- Ca₃Al₂O₆ (R-3, rhombohedral): r2SCAN+rVV10 B_0 116 GPa
- Ba₃V₄O₁₃ (C2/c, monoclinic): r2SCAN+U B_0 45 GPa
- LiTi₅Te₁₀ (P-1, triclinic): r2SCAN+rVV10 B_0 31 GPa
- Sc2AlSi (Amm2): r2SCAN+rVV10 B_0 91 GPa